{"compound": "RaSrHfSnO6", "space_group": "F-43m", "system": "niobium-for-hafnium substitution (Nb_Hf), substituted fraction x = 1/4", "method": "PBEsol", "remark": "doubtful: the cell isn't fully relaxed", "calculated largest spacing between adjacent energy levels near the Fermi level [eV]": 3.701, "calculated highest occupied to lowest unoccupied eigenvalue gap [eV]": 0.000}
{"compound": "MgCd5Te6", "space_group": "P2", "system": "bismuth-for-cadmium substitution (Bi_Cd) (site 3 of 3), substituted fraction x = 1/10", "method": "DD-RSH-CAM", "calculated largest spacing between adjacent energy levels near the Fermi level [eV]": 1.101, "maximum local spin moment [μB]": 0.045}
{"compound": "Tl2PtCl4Br2", "space_group": "I4/mmm", "system": "antimony-for-platinum substitution (Sb_Pt), substituted fraction x = 1/4", "method": "r2SCAN+rVV10", "calculated largest spacing between adjacent energy levels near the Fermi level [eV]": 0.887, "calculated highest occupied to lowest unoccupied eigenvalue gap [eV]": 0.170}
{"compound": "Y3Sc3In2N8", "space_group": "P2/m", "method": "MS0", "calculated largest spacing between adjacent energy levels near the Fermi level [eV]": 1.312, "calculated highest occupied to lowest unoccupied eigenvalue gap [eV]": 1.312}